PBE predicts that orthorhombic CsGeI2Br (space group Pmmm) (remark: doubtful: it includes the strain energy of another functional's geometry) has a formation energy of -0.98 eV/atom.